formula; case; functional; remark; result
Mo(110)-(2×1) with 0.5 ML of O in threefold hollow sites; "surface Mo atom (bonded to O and 10 Mo, and to 2 N of the adsorbate; 1.1 Å below the adsorbate-free surface's top heavy atom) beside intact adsorbed benzotriazole, coverage 0.89 per nm²"; RPBE ΔSCF on r²SCAN+rVV10 geometries; its lab check passed, but had no case like this; "Mo 3d5/2 core-level binding energy (CLBE, Fermi-level reference, aligned to one measured peak) 228.16 eV; Mo 3d5/2 core-level shift with respect to the substrate line 0.26 eV"
amorphous Al₂O₃ layer between (110)-oriented molybdenum electrodes with an additional 6.2 oxygen atoms per square nanometre; "Mo atom (bonded to 2 O at 2.06 to 2.23 Å and 7 Mo at 2.60 to 3.25 Å; 2.9 Å from the defect's centre; in the electrode's outer plane) at a Mo vacancy (0.3 Å outside the electrode's outer plane) in a stack"; PBEsol ΔSCF on r²SCAN geometries; "atoms' shifts narrowly missed their lab check; one small model of the interface; the stack has a lower, rebuilt form"; "Mo 3d5/2 core-electron binding energy (CEBE) from the Fermi level, with one-line calibration to experiment 228.16 eV; shift in the molybdenum 3d binding energy from its average in the interior of the electrode in the structure without the defect 0.04 eV; initial-state component of the Mo 3d binding-energy shift, referenced to the average peak position inside the electrode in the defect-free structure 0.15 eV; final-state shift ΔE_final(Mo 3d) from the defect-free electrode-interior average -0.11 eV"
pristine copper (111) substrate; "Mo atom (in Cl2Mo; bonded to 2 Cl, and to 4 Cu of the surface) of the adsorbed product of the step MoCl3* → MoCl2* + Cl* (earlier: MoCl5 dissociates at its bond to Cl, then the fragment gives Cl to the face), coverage 1.14 per nm²"; PBEsol ΔSCF on r²SCAN+rVV10 geometries; "its lab check passed, but had no case like this; its calibration, in a metal, may not carry over; the product may have lower forms; about the mean of a spin-split line; less sure for a transition metal in a compound"; Mo 3d5/2 core-level binding energy (CLBE, Fermi-level reference, aligned to one measured peak) 227.63 eV